Calculated properties

GaN, Au(Ga) center, charge 0, spin 1, about Cs symmetry, nucleus: Ga with 4 N at 1.93 to 1.95 Å, 3.34 Å from the atom with the most spin / HSE (remark: the ground state is unsure) / quadrupole coupling eQVzz/h of ⁶⁹Ga: 6.40 MHz / field-gradient asymmetry η: 0.17 / net spin on the atom (in its Voronoi cell): 0.001 electrons / net s spin on the atom (in its PAW sphere): -0.002 electrons / net p spin on the atom (in its PAW sphere): -0.002 electrons / net d spin on the atom (in its PAW sphere): 0.005 electrons
β-Ga₂O₃ (space group C2/m), Fe(Ga) center, charge -1, spin 2, on the Ga site with 6 O at a mean 2.00 Å, about Cs symmetry, nucleus: Ga with 4 O at 1.81 to 1.87 Å, 3.34 Å from the atom with the most spin, mean of 2 alike / PBEsol on HSE06 geometries / quadrupole coupling eQVzz/h of ⁶⁹Ga: 18.4 MHz / net spin on the atom (in its Voronoi cell): 0.006 electrons